Cs2PtH4 in P42/mnm, (100) surface, 6.1 Å film
functional: vdW-DF3-opt1
electron affinity (EA): 1.44 eV

Sc<sub>3</sub>Ru<sub>2</sub>Ir (10-10) surface in P-3m1, 11.7 Å film
functional: PET-OMat-S (machine-learned potential)
surface energy per unit area: 2.01 J m⁻²

TiRuPtAl in P4mm, Sc substituting for Ti, 1 in 8
functional: r2SCAN
a: 3.145 Å
length of lattice vector c: 5.879 Å
mean distance between the dopant and its 14 nearest neighbours: 2.877 Å
relative change in volume per atom: 0.685 %

Ta<sub>2</sub>WMo<sub>2</sub> in Fmm2
functional: PBEsol
mean density of states in a window of roughly ±0.2 eV centred on E<sub>F</sub>: 0.551 states/eV per atom
isotropic shear modulus μ (Hill approximation): 99.05 GPa
aggregate Young's modulus Y (VRH): 263.6 GPa
VRH Poisson's ratio: 0.330
longitudinal acoustic velocity (polycrystalline average): 5.086 km s⁻¹
aggregate shear-wave velocity V<sub>S</sub>: 2.560 km s⁻¹